monoclinic aluminum niobate (strained +3% in shear between [100] and [010]) was studied in PBEsol, where its energy relative to the unstrained structure equals 1.973 meV per atom and its τ_shear equals 1.796 GPa. C4H8N3O4As (P1, #1) was studied in HSE06+BSE, where its lowest direct exciton binding energy equals 1.814 eV, its energy of the first bright exciton equals 3.116 eV and its index of refraction at 589 nm (excitons included) equals 1.837. CuSn2O3 (P4mm) (+1.5% uniaxial strain along [110]) was studied in rev-vdW-DF2, where its density of states within about 0.4 eV of the Fermi energy equals 0.312 states/eV per atom, its energy relative to the unstrained structure equals 1.693 meV per atom and its axial stress under uniaxial loading (tensile positive) equals 2.411 GPa. MoRu2Ni (P4/mmm) (on the lattice of NbRu2Ni) was studied in r²SCAN, where its mean NN distance equals 2.674 Å and its average distance from the Mo site to its 12 nearest neighbors equals 2.687 Å.